Formula, Space group, Case, Functional, Remark, Result
the gas-phase dissociative electron attachment e⁻ + SnCl(NH2)2 → Sn(NH2)2⁻ + Cl, -, -, r2SCAN-D4//ωB97X-D3(BJ), not checked against measurements, 0 K thermochemical threshold energy 2.10 eV
α-quartz SiO2(0001) with a geminal silanol surface concentration of 9.7 × 10¹⁴ cm⁻², -, "surface O atom (bonded to H and Si, and to B of the adsorbate; donating an H bond to O; 0.1 Å below the adsorbate-free surface's top heavy atom) beside intact adsorbed BF3, coverage 0.70 per nm²", HSE06 ΔSCF on r2SCAN+rVV10 geometries, "its lab check passed, but had no case like this", "O 1s core ionization energy (relative to the vacuum level of the surface with no adsorbate, calibrated using one experimental peak) 539.49 eV; E_B(O 1s) − E_B(substrate O 1s) 1.51 eV"
gas-phase ion-pair formation e⁻ + SiF2(OMe) → SiF2⁻ + OCH3⁺ (rearranged) + e⁻, -, -, PBE0-D3(BJ)//ωB97X-D3(BJ), not checked against measurements, 0 K thermochemical threshold energy 9.74 eV
HfZrO4, Pc, "La on Zr's site, polar orthorhombic phase, Hf and Zr in alternate (001) planes, charge 0, spin 1/2, about C1 symmetry, nucleus: O with 1 Zr at 2.12 Å, 2 Hf at 2.13 to 2.24 Å and 1 La at 2.44 Å, 4.67 Å from the atom with the most spin", r2SCAN on HSE06 geometries, "a lower, rearranged state exists", ¹⁷O C_Q -1.53 MHz; spin-up minus spin-down electron count in the atom's Voronoi cell 0.023 electrons
the reaction NCCN* → CCN* + N* on Ru(10-15), -, -, harmonic transition-state theory on rev-vdW-DF2, this method missed its lab check on barriers, "log10 k_f(200 °C) in s⁻¹ 4.0; log10 k_f(300 °C) in s⁻¹ 5.7; log10 k_f(400 °C) in s⁻¹ 6.9; log10 of the reverse rate constant in s⁻¹ at 300 °C, per site at unit coverages -5.1"
InGaZnO4 (R3m) with Ta on 25% of the Ga sites (3.1×10²¹ cm⁻³), -, "crystal with Ga and Zn in separate layers, periodic array of neutral dopants, at the undoped r2SCAN lattice, no spin-orbit coupling", HSE06 on r2SCAN geometries, "not checked against measurements; dopant states pin the Fermi level, so the carrier count is an estimate", mean energy of the second-lowest minority-spin Ta d level in the conduction band (above the valence band edge) 5.92 eV; bottom of the second-lowest minority-spin Ta d level in the conduction band (above the valence band edge) 5.68 eV; top of the second-lowest minority-spin Ta d level in the conduction band (above the valence band edge) 6.27 eV; filling of the second-lowest minority-spin Ta d level in the conduction band 0.0 %; share on Ta of the second-lowest minority-spin Ta d level in the conduction band 66 %
isolated F⁰–Lu⁰ atom pair, -, lowest electronic state found, scalar-relativistic r2SCAN, -, excitation energy from the lowest to the next electron configuration found at 0.35 Å 0.31 eV; excitation energy from the lowest to the next electron configuration found at 0.4 Å 0.51 eV; excitation energy from the lowest to the next electron configuration found at 0.45 Å 0.62 eV; excitation energy from the lowest to the next electron configuration found at 0.5 Å 0.88 eV; excitation energy from the lowest to the next electron configuration found at 0.6 Å 0.83 eV; excitation energy from the lowest to the next electron configuration found at 0.7 Å 0.75 eV
gaseous GeMe2F2⁺, -, "doublet, cation of: difluorodimethylgermane", ωB97X-D3(BJ), -, smallest germanium–carbon internuclear separation (central atom to ligand) 1.921 angstrom; max. central atom-ligand distance d(Ge-C) 2.242 angstrom; distance from the germanium centre to a ligand fluorine atom 1.692 angstrom; C-Ge-C bond angle 107 °; smallest C–Ge–F bond angle 97 °; maximum bond angle θ(C-Ge-F) 120 °
Ga2O3 with an amorphous structure, -, "O atom (bonded to 4 Ga; 2.92 Å from the defect) at interstitial H (charge -1; as H on metal; nearest metals Ga at 1.5 Å, Ga at 2.9 Å, Ga at 2.9 Å, Ga at 3.0 Å and Ga at 3.0 Å)", DFT-r2SCAN, such values missed their lab check; a learned potential made the glass; usually not the lowest form at this charge; includes a lasting rearrangement of the glass, ¹⁷O quadrupole coupling C_Q (eQV_zz/h) 3.13 MHz; quadrupole asymmetry parameter η 0.85
crystalline InGaZnO4 (R3m) at a substitutional Nb doping level of 3.1×10²¹/cm³ (Zn-site fraction 25%), -, "crystal with Ga and Zn in separate layers, periodic array of neutral dopants, at the undoped r2SCAN lattice, no spin-orbit coupling", DFT-r2SCAN, the same calculation in HSE06 missed its lab check, "rigid-band optical mass m*_opt along c of the undoped crystal at matched electron density 1.01 m_0; m_opt,⊥c (undoped host, RBA, matched electron concentration) 0.561 m_0"
the reaction SiH2Br* → SiHBr* + H* on Si-terminated TiSi(210) (axes b < c < a), -, -, r2SCAN+rVV10//rev-vdW-DF2, the same calculation in rev-vdW-DF2 missed its lab check, activation barrier relative to the adsorbed reactant 0.36 eV
W(110) whose terrace holds 3.5 I atoms per nm², -, "etch step *WI + *I → WI2(g) (the W is an adatom, and takes I from the terrace), 1.13 nm² cell", rev-vdW-DF2//r2SCAN+rVV10, not checked against measurements; another form of the site takes a further ligand with no barrier, kinetic barrier 0.17 eV; reverse activation barrier relative to the adsorbed products 0.17 eV
fcc Rh Σ9 (221)[1-10] symmetrical tilt grain boundary with Ni impurity, -, "substituting for Rh 3.6 Å from the boundary plane, one solute atom per 0.87 nm²", DFT-r2SCAN, this method missed its lab check, segregation energy from substitutional solution in bulk rhodium (negative when the solute is bound) -0.02 eV
Zn2SnO4, P4122, "Sb on Zn's site, on the 4c site with 4 O neighbours at a mean 1.99 Å", r2SCAN with HSE06 band edges, an unsure finite-size correction; a charge may not be stable; the host's gap may be too narrow, triple donor level (2+/3+) above E_v 1.66 eV; triple donor level (2+/3+) below E_c 1.61 eV
gaseous LiBr, -, name: lithium bromide, binary-encounter-Bethe (BEB) theory on Hartree-Fock orbitals with an ωB97M-V threshold, not checked against measurements, Maxwellian-averaged ionization rate coefficient at an electron temperature of 2 eV 6.7e-16 m³/s; Maxwellian-averaged ionization rate coefficient at an electron temperature of 3 eV 4.2e-15 m³/s; Maxwellian-averaged ionization rate coefficient at an electron temperature of 5 eV 2e-14 m³/s; Maxwellian-averaged ionization rate coefficient at an electron temperature of 10 eV 7.7e-14 m³/s
hydrogen interstitial (H_i) in amorphous In-Zn oxide with In:Zn = 1:3, -, mean over sites, HISS, "a learned potential made the glass; leaves out levels buried in the valence band, so may be too shallow; some of its traps are shallow in r2SCAN, and may ionise in a larger cell", "E_KS(H, occupied) − E_C at charge state -1 -2.36 eV"
gaseous MoSCl4, -, name: tetrachlorosulfidomolybdenum, ωB97X-D3(BJ), -, Mo-S internuclear distance 2.029 angstrom; distance from the molybdenum centre to a ligand chlorine atom 2.270 angstrom; smallest Cl–Mo–Cl valence angle 86 °; largest Cl–Mo–Cl bond angle 151 °; smallest Cl–Mo–S bond angle 104 °; maximum bond angle θ(Cl-Mo-S) 105 °
"amorphous Si3N4, surface groups: 4.3 NH2/nm² + 4.3 NH/nm²", -, "tetraisopropoxohafnium adsorbed, 2.33 nm² cell", transition-state theory on optB88-vdW//r2SCAN+rVV10, not checked against measurements; one patch of a glass that a learned potential made; the slab has a lower form, Arrhenius activation energy of molecular desorption at 250 °C 2.06 eV; log10 of the rate constant for non-dissociative desorption in s⁻¹ at 150 °C -1.2; log10 of the rate constant for non-dissociative desorption in s⁻¹ at 250 °C 3.6; log10 of the rate constant for non-dissociative desorption in s⁻¹ at 350 °C 6.7; log10 of the rate constant for non-dissociative desorption in s⁻¹ at 450 °C 9.0
gas-phase dissociative ionization e⁻ + BeMe → Be⁺ + CH3 + 2 e⁻, -, -, PBE0-D3(BJ)//ωB97X-D3(BJ), not checked against measurements, 0 K thermochemical threshold energy 11.35 eV
aqueous-phase Ge–Si bond scission by HF + H3O⁺ in the SiGe model cluster GeH2(SiH3)-SiH3, -, "3 further explicit waters, etchant at 1 mol/L, its parts already together, direct path with no adduct", r2SCAN-D4/SMD//B3LYP-D4, this method missed its lab check, "Gibbs free energy of the reactant complex relative to the separated reactants at 25 °C 32.3 kJ/mol; ΔG‡(TS1) from separated reactants for Ge–F formation, Ge–Si cleavage and H transfer at 25 °C 243.1 kJ/mol; relative Gibbs energy ΔG of the intermediate (bond cleaved, incoming group bound to the central atom, 25 °C, separated reactants as zero) 242.4 kJ/mol; Gibbs free energy change from the isolated reactants to the second transition state (hydrogen transfer) at 25 °C 244.3 kJ/mol; relative free energy of the product complex (PC) at 25 °C, with the sum of the isolated reactants set to zero 26.2 kJ/mol"
missing nitrogen atom near the interface of Al0.5Ga0.5N coherently grown on GaN(0001), -, "1.0 Å into the Al0.5Ga0.5N from interface 1, the Ga face, (0001), of GaN against Al0.5Ga0.5N, at a site bonded to 1 Al + 3 Ga", DFT-HSE06, one site in one model; this method missed its lab check, mass-weighted structural difference between the equilibrium geometries in charge states +3 and +1 7.4 amu^½ Å
lithium niobium oxide (LiNbO3), "R3c, No. 161", "LiNbO3-type structure, in compression along [10-10], other stresses relaxed", DFT-r2SCAN, past the first instability in r2SCAN, lateral strain ε_lat parallel to [-12-10] at 18% axial shortening 3.2 %; lateral strain ε_lat parallel to [-12-10] at 20% axial shortening 3.6 %; lateral strain ε_lat parallel to [-12-10] at 21% axial shortening 3.7 %; lateral strain ε_lat parallel to [-12-10] at 22% axial shortening 3.9 %
diamond cubic Si, "Fd-3m, No. 227", "(Pt_Si + N_Si) complex, charge +1, C3v symmetry, local vibrational mode: the only one, 2-fold degenerate", DFT-r2SCAN, -, harmonic frequency ω 575 cm^-1; harmonic vibrational frequency (64-site supercell) 571 cm^-1; harmonic frequency ω with nitrogen-15 substituted for the defect's nitrogen-14 atom 561 cm^-1
amorphous indium gallium zinc oxide with an atomic ratio of In:Ga:Zn = 1:3:6, -, "O atom (bonded to 2 Ga and 1 Zn at 1.77 to 1.91 Å), defect-free, quenched sample 4", LAK on r2SCAN geometries, such values missed their lab check; a learned potential made the glass, ¹⁷O quadrupole coupling C_Q (eQV_zz/h) 4.57 MHz